## In3GaTeS3 in Pm, +1% (001) biaxial strain
r²SCAN results
strain energy per atom: 0.616 meV atom⁻¹
avg. in-plane stress (+ = tension): 0.447 GPa

## FeNbF6 in Fm-3m, AFM, alternating (111) planes
GGA-PBEsol results
net magnetic moment μ: 0.00 μ_B/atom

## Mg4Au3In in P4/mmm
LDA (VWN) results
density of states N(E) averaged over approximately E_F ± 0.2 eV: 0.307 states/eV per atom

## ZnAuSb in P6_3mc
GGA-PBEsol results
average volume per atom: 21.3 Å3/atom

## BaSrCo4P8 in P4/mmm
optB86b-vdW results
average volume per atom: 16.9 Å3/atom

## Pt5InGe in P4/mmm, -0.75% biaxial strain in the (001) plane
r2SCAN-L results
density of states N(E) averaged over approximately E_F ± 0.2 eV: 0.425 states/eV per atom

## LaCu2Ga2 in P4/nmm
HSEsol results
average volume per atom: 18.0 Å3/atom

## C4H8N2O2Se in P-1, +1% (010) biaxial strain
HSE06+D3 results
length of lattice vector a: 5.956 angstrom
lattice parameter b: 7.097 angstrom
c: 8.749 angstrom
volumetric mass density: 1.907 g/cm3
average distance from each atom to its closest neighbor: 1.168 angstrom
shortest bond length from Se to its first coordination sphere: 1.891 angstrom

## TaPt2Al5 in I4/mmm
SCAN+rVV10 results
calculated VBM–CBM gap: 0.00 eV

## Co8P8Te5Se3 in P1
HSE results
calculated direct band gap: 1.296 eV
direction-averaged hole mass m_h (harmonic mean): 0.379 mₑ

## HgSnS2 in Amm2
r2SCAN+rVV10 results
calculated VBM–CBM gap: 0.00 eV

## C10H8N2O2S in P-1
DD-RSH-CAM results
calculated VBM–CBM gap: 4.63 eV

## MnAg3Zn4 in P4/mmm
TPSS results
net magnetic moment μ: 0.36 μ_B/atom

## Mo4Ru3Ni3 in P3m1
r²SCAN results
average volume per atom: 13.7 Å3/atom

## V2Pt6B in Fm-3m
r²SCAN results
net magnetic moment μ: 0.56 μ_B/atom

## ZrNb2MoC4 in R-3m
r²SCAN results
length of lattice vector a: 3.189 angstrom
c: 31.13 angstrom
volumetric mass density: 7.652 g/cm3
average distance from each atom to its closest neighbor: 2.239 angstrom

## FeZn in P4/mmm
optB88-vdW results
net magnetic moment μ: 1.13 μ_B/atom

## AgIn3 in Pmmn
r²SCAN results
formation enthalpy: 0.02 eV per atom

## VNbCN in C2/m
r²SCAN results
calculated VBM–CBM gap: 0.00 eV

## Pb5ZnS3Te3 in P3m1
WC results
remark: doubtful: the gap is so narrow that the bands may be inverted
average electron effective mass: 0.19 mₑ

## SrTa2O6 in P-31m, -1.2% biaxial strain in the (10-10) plane
MACE-MPA-0+D3(BJ) (machine-learned potential) results
strain energy per atom: 2.291 meV atom⁻¹
avg. in-plane stress (+ = tension): -2.139 GPa

## C5H10N2O7P2 in P-1, at 4 gigapascals
r2SCAN0 results
calculated VBM–CBM gap: 7.20 eV

## BaCoO2 in P4/nmm
HSE results
remark: not the ground state
maximum site-projected spin moment: 2.590 μ_B

## BaSrMgLaTe4 in P2/m
HISS results
calculated VBM–CBM gap: 0.00 eV

## SnGeSSe3 in P3m1, +0.8% (0001) biaxial strain
BEEF-vdW results
strain energy per atom: 1.339 meV atom⁻¹
avg. in-plane stress (+ = tension): 0.886 GPa

## AgHg2InSe2S2 in Pc
PET-OMat-S (machine-learned potential) results
formation enthalpy: -0.30 eV per atom

## Pt4Co4Ge in I4/mmm
DFT-LDA results
μ_orb of the most magnetic element: 0.054 μ_B
Poisson's ratio (Voigt–Reuss–Hill average): 0.326
longitudinal sound velocity v_l (polycrystalline): 4.853 km/s
aggregate shear-wave velocity V_S: 2.464 km/s
θ_D from elastic constants: 353.2 K

## L12 NpGa3
GGA-PBEsol results
net magnetic moment μ: 0.00 μ_B/atom

## Mg2InBi5 in I4/mmm
r²SCAN results
remark: doubtful: it relaxed to a cell whose proportions differ from the given one's by over 8%
average volume per atom: 28.7 Å3/atom

## Hf3ZrO8 in P-4m2, -1% (110) biaxial strain
r²SCAN results
calculated VBM–CBM gap: 4.90 eV

## CsSnI2Br perovskite in P4/mmm
r²SCAN results
volumetric mass density: 4.274 g/cm3
average distance from each atom to its closest neighbor: 3.265 angstrom
length of lattice vector a: 6.265 angstrom
c: 5.794 angstrom
shortest Sn nearest-neighbor distance: 2.897 angstrom

## gamma-yttrium pyrosilicate in P2_1/c
r²SCAN results
length of lattice vector a: 4.704 angstrom
lattice parameter b: 10.85 angstrom
c: 5.594 angstrom
volumetric mass density: 4.047 g/cm3
average distance from each atom to its closest neighbor: 1.742 angstrom
β angle of the conventional unit cell: 96.08 °
lab value: density 4.04 g/cm³ (γ, theoretical (X-ray) density)